Crystal & Space group & System & Method & Remark & Surface energy [J/m2] \\
\hline
Mo1 O6 Rh2(001) & P42/mnm, No. 136 & 13.5 Å film & DFT-LDA & doubtful: it includes the strain energy of another functional's geometry & 1.9 \\